Calculated properties

* tetragonal Os1 Rh2 Ta1 (space group #123): DFT (PBEsol) atomic volume 14.4 Å³ per atom
* orthorhombic LaTaO4, +3% biaxial strain in (100), no Poisson relaxation: PET-MAD-S 1.6 (machine-learned potential) lowest optical phonon frequency at Γ (imaginary shown as negative) 51.93 cm-1
* tetragonal Ga1 Si2 Zr1 (space group #139): HSE06 hybrid DFT mean density of states in a window of roughly ±0.2 eV centred on E_F 0.469 states/eV per atom, mean carrier speed at the Fermi energy 5.636 10⁵ m/s
* monoclinic Mo1 S6 W1 (space group #12): PET-MAD-S 1.6 (machine-learned potential) VRH shear modulus G 56.65 GPa, Young's modulus (Voigt–Reuss–Hill average) 140.6 GPa, maximum phonon frequency at Γ (simulation cell) 477.8 cm-1, Poisson's ratio (Voigt–Reuss–Hill average) 0.241, isotropic aggregate V_P 5.675 km/s, S-wave velocity of the polycrystalline material 3.314 km/s